Calculations on Mn-site Re (Re_{Mn}) in tetragonal Al₂CoIr₂MnTi₂ [P4̄m2] (1 out of 4) with r2SCAN+rVV10 (remark: doubtful) yield a density of states N(E) averaged over approximately EF ± 0.4 eV of 0.386 states/eV per atom, a spin polarization ratio near the Fermi energy of 12.34 %, a total spin moment ms of the cell of 9.865 μB and a maximum local spin moment of 3.375 μB.
With PBEsol, we obtain for Ge-site Bi (Bi_{Ge}) in tetragonal Hf₂Ge [I4/mcm] (1 out of 8) a density of states N(E) averaged over approximately EF ± 0.4 eV of 0.417 states/eV per atom.
With HSE06, we obtain for monoclinic Pd₃RhGe₄ [Pm] a density of states N(E) averaged over approximately EF ± 0.4 eV of 0.216 states/eV per atom.
Calculations on a neutral vacant Al site (Va_{Al}) in trigonal Al₃AuY₃Si₂ [P31m] (54 atoms/cell) with HSE06 yield a density of states N(E) averaged over approximately EF ± 0.4 eV of 0.350 states/eV per atom.
With HISS, we obtain for a neutral vacant Zn site (Va_{Zn}) in trigonal ZnC [P3̄m1] (36 atoms/cell) a density of states N(E) averaged over approximately EF ± 0.4 eV of 0.131 states/eV per atom.
Calculations on monoclinic SnSr₂BaN [P2/m] with HSE06 yield a density of states N(E) averaged over approximately EF ± 0.4 eV of 0.829 states/eV per atom.
Calculations on a neutral vacant Ir site (Va_{Ir}) in orthorhombic Al₄Cu₂NiIr [Cmm2] (32 atoms/cell) with AM05 yield a density of states N(E) averaged over approximately EF ± 0.4 eV of 0.310 states/eV per atom.
Calculations on hexagonal Sc₅Sb₃S [P6₃/mcm] with MS0 yield a density of states N(E) averaged over approximately EF ± 0.4 eV of 0.658 states/eV per atom.
With r2SCAN, we obtain for tetragonal GaPt₇Ca₂Si₃ [I4̄m2] a density of states N(E) averaged over approximately EF ± 0.4 eV of 0.263 states/eV per atom.
Calculations on B substituting for C (site 1 of 5) in Ta4V5WC5 [P3m1] (20% B) with r2SCAN yield a density of states N(E) averaged over approximately EF ± 0.4 eV of 0.438 states/eV per atom.
Calculations on vanadium-site P (P_{V}) (site 2 of 3) in trigonal V₅Ba₅O₁₄ [P3̄m1] (1 out of 5) with HSEsol yield a density of states N(E) averaged over approximately EF ± 0.4 eV of 0.001 states/eV per atom, a total spin moment ms of the cell of 5 μB and a maximum local spin moment of 2.057 μB.
With HSE06, we obtain for tetragonal ReCaBa₂O₆ a density of states N(E) averaged over approximately EF ± 0.4 eV of 0.403 states/eV per atom.